| formula | symmetry | method | optical absorption per unit volume of a small spherical particle in water between 400 and 700 nm [μm²/μm³] | optical absorption per unit volume of a small spherical particle in water between 700 and 1350 nm [μm²/μm³] |
|---|---|---|---|---|
| LaMgNiSn2 | P4/nmm | DFT-r2SCAN | 15 | 5.7 |
| Ti2PtAl | Immm | DFT-r2SCAN | 15 | 6.6 |
| Ni4IrPd3 | I4/mmm | DFT-r2SCAN | 14 | 2.9 |
| Ba2LaRhO6 | Fm-3m | DFT-r2SCAN | 8.3 | 2.1 |
| SrAgAl3 | I4mm | DFT-r2SCAN | 14 | 6.8 |
| TiPd12Bi3 | P4/mmm | DFT-r2SCAN | 12 | 3.8 |
| Nd2AuP2O | C2/m | DFT-r2SCAN | 8.9 | 2.7 |
| HfNiRu2B | P4/mmm | DFT-r2SCAN | 8.6 | 3.4 |
| Cu2AuZn | P4/mmm | DFT-r2SCAN | 25 | 1.1 |
| Ba2MgPt3Sb4 | P-4m2 | r2SCAN+rVV10 | 18 | 9.9 |
| FrPbSn | P4/nmm | DFT-r2SCAN | 13 | 9.4 |
| Mg3InSn4 | P4/mmm | DFT-r2SCAN | 7.0 | 1.8 |
| SrPb2PtO6 | P2_1/c | DFT-r2SCAN | 9.8 | 11 |
| BaCaPdSi3 | Fmmm | DFT-r2SCAN | 15 | 8.1 |
| Ca2Au7Al3 | P2/m | DFT-r2SCAN | 30 | 3.1 |
| Mg5PdPb | P4/mmm | DFT-r2SCAN | 9.8 | 4.1 |
| Sr3PtP4 | Immm | DFT-r2SCAN | 9.4 | 2.8 |
| Zr2RuRh | P4/mmm | DFT-r2SCAN | 13 | 6.3 |
| Y3InB | Pm-3m | DFT-r2SCAN | 14 | 8.3 |
| Hf4ZnC2Sb | P-6m2 | DFT-r2SCAN | 20 | 5.3 |
| Ru2InSn | P4/mmm | DFT-r2SCAN | 15 | 9.8 |
| U2RuC2 | I4/mmm | DFT-r2SCAN | 12 | 3.9 |
| HfAu6Zn | C2/m | DFT-r2SCAN | 15 | 3.9 |
| MgRh4CuGa2 | P4/mmm | DFT-r2SCAN | 18 | 6.9 |
| LaRhSe | P3m1 | DFT-r2SCAN | 14 | 2.6 |
| Rb3Cu8Se6 | C2/m | DFT-r2SCAN | 7.5 | 2.9 |
| ScHf3 | P6_3/mmc | DFT-r2SCAN | 12 | 5.3 |
| PdPtSn2 | P2_1/m | DFT-r2SCAN | 16 | 3.9 |
| BaAu3In2 | Cmcm | DFT-r2SCAN | 21 | 4.9 |
| BaNiIrZn | R3m | DFT-r2SCAN | 16 | 5.2 |
| Cu4ZnSi | Cmcm | DFT-r2SCAN | 21 | 2.4 |
| Sc3NiPd2Al3 | P-62m | DFT-r2SCAN | 16 | 6.4 |